## B2 CoGa in Pm3̄m, Au incorporated on the Co sublattice (AuCo), 1 out of 16
r2SCAN+rVV10 results
substitution energy E_sub: 0.58 eV